Calculated properties

[optB88-vdW on rev-vdW-DF2 geometries] pristine Ti(0001), ordered monolayer of the carboxylic acid C7H6O2 (R-COOH → RCOO* + ½ H2, R = phenyl) (remark: this kind of calculation missed its lab check; r2SCAN+rVV10's magnetism here may be an artefact; at one density or more, a carboxylate has bent over, and binds through its carbon too; at one density or more, without spin, though the layer may be magnetic): packing density with the lowest energy per molecule (out of 3.37, 3.85 and 4.49) = 4.49 molecules/nm²
[DD-r2SCAN] ceria (CeO₂), Sc_Ce defect, total magnetic moment 1 μB for q = 0 and 0 μB for q = -1: mass-weighted displacement ΔQ between the charge states (0/-1) = 3.02 amu^½ Å, largest displacement of an atom between the charge states (0/-1) = 0.26 Å
[ωB97M-V/SMD//B3LYP-D4] the aqueous cleavage of the Si-Si bond of SiH3-SiH3 (a cluster model of silicon) by water, 4 further explicit waters, in pure water, associative path (remark: this method missed its lab check): electronic energy of the product complex relative to the separated reactants = -90.6 kJ/mol
[TASK] interstitial O near the interface of amorphous Al2O3 on amorphous InGa3Zn2O8, 2.4 Å into the amorphous Al2O3 from interface 1, bonded to 3 Al + 1 O at charge 0, bonded to 4 Al at charge -2 (remark: one site in one model; the same calculation in HSE06 missed its lab check): effective correlation energy U (charge -1) = 0.07 eV
[DFT-r2SCAN] amorphous InGaZnO_x (In/Ga/Zn molar ratio 2/1/1), O atom (bonded to 1 In, 1 Ga and 1 Zn; 3.23 Å from the defect) at interstitial H (charge -1; as a hydroxyl; nearest metals In at 2.4 Å, Ga at 2.5 Å, In at 2.8 Å, In at 2.8 Å and In at 3.2 Å) (remark: not checked against measurements; a learned potential made the glass; it may ionize in a larger cell; metals trap two of the electrons, and in HSE06 such forms are almost never as stable as charge +1; includes a lasting rearrangement of the glass; without the cell's charged background, about 0.2 eV higher per unit of positive charge; with the core hole its sign may differ): initial-state O 1s binding-energy shift (relative to its element's mean in the defect-free film) = -0.36 eV, initial-state O 1s binding-energy shift (relative to the same atom without the defect) = -0.14 eV
[DFT-r2SCAN] amorphous InGaZnO_x (In/Ga/Zn molar ratio 10/1/1), O atom (bonded to 2 In and 1 Ga at 2.02 to 2.18 Å), no defects, quench #6 (remark: such values missed their lab check; a learned potential made the glass): quadrupole coupling C_Q of ¹⁷O = 4.69 MHz, field-gradient asymmetry η = 0.14
[harmonic transition-state theory on RPBE//rev-vdW-DF2] Mo(OH)Cl₄* → MoOCl₄* + H* on the Si-terminated Mo₅Si₃(110) surface: log10 of the forward rate constant in s⁻¹ (200 °C) = 5.3, log10 of the forward rate constant in s⁻¹ (300 °C) = 6.7, log10 of the forward rate constant in s⁻¹ (400 °C) = 7.6, log10 of the backward rate constant in s⁻¹ (300 °C, per site at unit coverages) = 4.6
[r2SCAN+rVV10] Si(110) surface with all other sites capped by H, gain peak (mostly the Si-H stretch of SiH bonded to three Si; the higher in wavenumber of 2 such) in the infrared difference spectrum (after less before, reacting groups only, field normal to the surface, 20 cm-1 line width) of the step BH3(g) → BH2* + H* (at two bonded surface atoms (bare Si and bare Si)), 1.3 nm² supercell (remark: not checked against measurements; the product may have lower forms): infrared intensity gained (per cell, as that of one line of the same height) = 7.0 km/mol
[rev-vdW-DF2] Mo–ring bond cleavage in adsorbed Mo(cyclo[C(CHCH₃)CHCHCHCH]) on Mo(110), giving Mo* and cyclo[C(CHCH₃)CHCHCHCH]*: Mo-C distance in the transition state (breaking bond) = 3.06 Å, magnitude of the transition state's imaginary frequency (rigid slab) = 67 cm-1, net Bader charge on the adsorbate in the transition state = -1.33 e, zero-point correction to the forward barrier = 0.00 eV
[r2SCAN+rVV10] bare Si0.5Ge0.5(100), with buckled dimers (p(2×2)), Cl atom (bonded to Hf, and to Si of the surface; one of 2 alike) of intact adsorbed HfCl4, coverage 0.82 per nm² (remark: one random arrangement of the alloy): bond length Cl-Hf = 2.53 Å, bond length Cl-Si (to the surface) = 2.31 Å, height above the adsorbate-free surface's top heavy atom = 1.4 Å
[DFT-HSE06] o-HfO₂ (Pca2₁), La_Hf defect, total magnetic moment 1 μB for q = 0 and 0 μB for q = -1 (remark: the same atoms are lower as another defect; from an extrapolated curve; such barriers missed their lab check, and real ones can be far lower): classical capture barrier from the configuration-coordinate curves (electron capture at charge 0) = 1.77 eV, classical capture barrier from the configuration-coordinate curves (hole capture at charge -1) = 0.03 eV, Marcus capture barrier (hole capture at charge -1) = 0.06 eV
[ωB97M-V/SMD//B3LYP-D4] H₃O⁺-assisted cleavage of the Sc–N bond by HF in water for the ScCl₂(H₂O)-NHSc(OH)₂(H₂O) cluster model of ScN, microsolvated by 3 additional H2O, c(preassociated etchant) = 1 mol/L, entering ligand first adds to the metal center (remark: this method missed its lab check; a structure keeps a stray imaginary mode; rough, as its top isn't a saddle; the metal has fewer neighbors than in many solids, so may react far more easily than its film; the metal may hold too few waters; ωB97M-V's barriers on metals are below measured ones; forms with a further bridge, which can be much lower, were left out): gas-phase electronic part of the Gibbs energy barrier at 25 °C = 92.4 kJ/mol, continuum solvation part of the Gibbs energy barrier at 25 °C = -15.2 kJ/mol, zero-point part of the Gibbs energy barrier at 25 °C = -6.5 kJ/mol, thermal enthalpy part of the Gibbs energy barrier at 25 °C = 0.5 kJ/mol, entropic (-TΔS) part of the Gibbs energy barrier at 25 °C = -1.7 kJ/mol
[PBEsol ΔSCF on r2SCAN+rVV10 geometries] amorphous SiO₂ surface at a coverage of 4.1 F atoms per nm², surface Si atom (bonded to 4 O, and to O of the adsorbate; 3.1 Å below the adsorbate-free surface's top heavy atom) beside intact adsorbed BuPO3H2, 0.69 nm⁻² coverage (remark: its lab check passed, but had no case like this; one small patch, and a learned potential made the glass; the surface is metastable, as it has a lower form): core-level Si 2p3/2 binding energy (from the vacuum level of the adsorbate-free surface, calibrated to one measured line) = 109.27 eV, core-level Si 2p3/2 binding-energy shift (relative to the substrate's own line) = 0.02 eV
[r2SCAN+rVV10 on rev-vdW-DF2 geometries] bare AlN(10-10), ordered monolayer of the phosphonic acid C10H6F17O3P (R-PO(OH)2 → RPO3H* + H*, R = 1H,1H,2H,2H-perfluorodecyl, H* on a surface anion), 2.59 molecules per nm², 2 per cell (remark: not checked against measurements; protons moved, so the layer isn't quite the equation's product): reaction energy per molecule (from the uncoated surface and the gas, negative if favourable) = -7.52 eV
[r2SCAN+rVV10 in VASP] Ta(NtBu)(NEt2)3 adsorbed on hydroxylated β-Ga2O3(010), with 5.8 terminal OH and 5.8 bridging OH per nm², coverage 0.49 per nm², intact (remark: not checked against measurements; at best metastable, as a reacted form is lower in r2SCAN+rVV10): adsorption energy (negative if bound) = -1.50 eV
[r2SCAN+rVV10 on rescaled rev-vdW-DF2 geometries] P at a subsurface interstitial site of Sc-terminated ScSi(010), axes c < a < b, 1.7 P atoms/nm², most stable site 2.15–4.3 Å below the surface (remark: the same calculation in rev-vdW-DF2 missed its lab check on pure metals): absorption energy (P taken from gaseous PH3 minus 3/2 H2, negative if exothermic) = 1.17 eV, energy relative to P on the surface = 3.18 eV
[HISS] an N vacancy near the interface of amorphous Al2O3 on amorphous Si3N4, 4.1 Å into the amorphous Si3N4 from interface 2, at a site bonded to 2 Si (remark: one site in one model; the same calculation in HSE06 missed its lab check): effective correlation energy U (charge 0) = 0.22 eV
[HSE06 on r2SCAN geometries] Ga-Zn-O in the amorphous phase (Ga:Zn at. ratio 5:1), Ga atom (bonded to 4 O; 3.57 Å from the defect) at interstitial H (charge -1; as a hydroxyl; nearest metals Ga at 2.4 Å, Ga at 2.6 Å, Zn at 2.7 Å, Ga at 3.0 Å and Ga at 3.2 Å) (remark: such values missed their lab check; a learned potential made the glass; metals trap two of the electrons; includes a lasting rearrangement of the glass): quadrupole coupling C_Q of ⁷¹Ga = -18.4 MHz
[LAK on r2SCAN geometries] a-InGaZnO₄, O atom (bonded to 1 Ga and 3 Zn; 3.43 Å from the defect) at an O vacancy with one H 3.4 Å away (charge -1; as H on metal; the missing O was bonded to 3 In and 1 Ga; the metals nearest to the vacant site are Ga at 1.5 Å, Zn at 1.9 Å, Ga at 2.2 Å, Zn at 3.2 Å and Ga at 3.3 Å) (remark: such values missed their lab check; a learned potential made the glass; metals trap two of the electrons, and in HSE06 such forms are almost never as stable as charge +1): quadrupole coupling C_Q of ¹⁷O = -2.30 MHz
[RPBE] Ge segregated at the Σ5 (310)[001] symmetric tilt grain boundary in fcc Rh, 1 solute atom per 0.91 nm² (remark: the same calculation in r2SCAN missed its lab check): segregation energy from a substitutional site in bulk Rh (negative if bound) (most stable site) = -0.59 eV
[RPBE at r2SCAN's lattice] sapphire (Al₂O₃), (N_O + Zr_Al) complex, charge 0, C1 symmetry, local vibrational mode: the only one, mainly a stretch of Zr-N (remark: its lab check passed, but had no case like this): harmonic wavenumber = 966 cm-1
[r2SCAN+rVV10] clean GaN(11-20), neutral Sb atom on N's site, 1.14 nm² cell (remark: this method missed its lab check; includes a rearrangement of the surface): segregation energy from the fifth atomic layer to the second atomic layer (negative if favourable) = -1.30 eV, segregation energy from the fifth atomic layer to the third atomic layer (negative if favourable) = -0.49 eV
[rev-vdW-DF2] solid K4(OSiMe3)4, molecular crystal, space group F-43c, 2 formula units per primitive cell: mean K-O bond length = 2.622 Å, mean bridged K-K distance = 3.752 Å, shortest intermolecular H-H contact = 2.36 Å, shortest intermolecular C-H contact = 3.10 Å, shortest intermolecular Si-H contact = 3.80 Å, shortest intermolecular K-C contact = 3.59 Å
[DFT-r2SCAN] In-Zn-O in the amorphous phase (In:Zn at. ratio 1:2), Zn atom (bonded to 4 O at 1.95 to 2.07 Å) (the higher in coupling of 2 such), no defects, quench #6 (remark: such values missed their lab check; a learned potential made the glass): quadrupole coupling C_Q of ⁶⁷Zn = 15.7 MHz, field-gradient asymmetry η = 0.23
[LC-ωPBE-D3(BJ)/SMD//B3LYP-D4] reaction of H₂O with GeF(OH)(SiH₃)₂ in water to give GeF(OH)₂(SiH₃) and SiH₄, 1 molar in pure water, molecules treated as undissociated, explicit solvent omitted (remark: checked against only a few measurements): Gibbs energy of reaction at 25 °C = -34.1 kJ/mol
[DFT-r2SCAN] In-Zn-O in the amorphous phase (In:Zn at. ratio 5:1), O atom (bonded to 2 In and 1 Zn at 1.92 to 2.12 Å), no defects, quench #5 (remark: such values missed their lab check; a learned potential made the glass): quadrupole coupling C_Q of ¹⁷O = 3.85 MHz, field-gradient asymmetry η = 0.65
[G0W0@ωB97X-D3(BJ)//ωB97X-D3(BJ)] gaseous FeH2(CO)2, name: dicarbonyldihydridoiron (remark: not checked against measurements): binding energy of occupied level 1 (counted from the highest, with levels of like energy grouped) = 8.8 eV, binding energy of occupied level 2 (counted from the highest, with levels of like energy grouped) = 8.9 eV, binding energy of occupied level 3 (counted from the highest, with levels of like energy grouped) = 9.9 eV, binding energy of occupied level 4 (counted from the highest, with levels of like energy grouped) = 10.4 eV, binding energy of occupied level 5 (counted from the highest, with levels of like energy grouped) = 10.8 eV, binding energy of occupied level 6 (counted from the highest, with levels of like energy grouped) = 11.4 eV
[ωB97M-V/SMD//B3LYP-D4 with 12 explicit outer waters and a learned potential's vibrations] the aqueous conversion of [Y(C4H3O6)(H2O)5] (square antiprismatic, singlet, ligand bound by 1 alcohol O and 2 carboxyl O, protonated at alcohol O) to [Y(C4H3O6)(H2O)5] (dodecahedral, singlet, ligand bound by 1 alcohol O and 2 carboxyl O, protonated at alcohol O), ligand, in any protonation state: L-tartrate (remark: not checked against measurements; unsure by about 10 kJ/mol): standard Gibbs energy change at 25 °C = 2.0 kJ/mol
[HISS] substitutional nitrogen (N_O) near the interface in an amorphous Al₂O₃-on-In₃GaZn₂O₈ stack, both layers amorphous, 0.1 Å into the a-In₃GaZn₂O₈ from interface 1 (remark: one site in one model; includes a wider rearrangement of the stack; an unsure charge correction; its depth differs with its charge; the same calculation in HSE06 missed its lab check): transition level above valence band of amorphous In3GaZn2O8 (+5/+4) = 1.48 eV
[transition-state theory with Eckart tunneling on PBE0-D3(BJ)//ωB97X-D3(BJ)] the gas-phase oxidative addition RhCl(CO)2 + PH3 → RhH(PH2)Cl(CO)2 (remark: the same calculation in ωB97M-V missed its lab check on rates; overstated, as the saddle lies below the reactants; may be far slower at low pressure; the pair may be trapped as a complex): log10 of the rate constant in cm³ molecule⁻¹ s⁻¹ (100 °C, high-pressure limit) = -9.4, log10 of the rate constant in cm³ molecule⁻¹ s⁻¹ (200 °C, high-pressure limit) = -9.7, log10 of the rate constant in cm³ molecule⁻¹ s⁻¹ (300 °C, high-pressure limit) = -10.2, log10 of the rate constant in cm³ molecule⁻¹ s⁻¹ (400 °C, high-pressure limit) = -10.6
[ωB97X-D3(BJ)] the gas-phase oxidative addition Mo(C6H6)(CO)2 + H2O → MoH(C6H6)(OH)(CO)2 (remark: the path may end in a higher isomer of the product): O-H distance (broken bond, in the product) = 3.54 Å, O-H Mayer bond order (broken bond, in the product) = 0.00, Mo-O distance (new bond in the product) = 2.07 Å, Mo-O Mayer bond order (new bond in the product) = 0.96, Mo-H distance (new bond in the product) = 1.71 Å, Mo-H Mayer bond order (new bond in the product) = 0.81
[LC-ωPBE-D3(BJ)/SMD//B3LYP-D4] the aqueous cleavage of the Si-O bond of Si(OSiH3)F2-OSiH3 (a cluster model of SiO2) by F⁻, 6 further explicit waters, etchant at 1 mol/L, associative path (remark: this method missed its lab check; in ωB97M-V/SMD it lies below a neighboring minimum, so is no barrier from that side): Gibbs energy of the first transition state relative to the separated reactants (Si-F forms, 25 °C) = 17.8 kJ/mol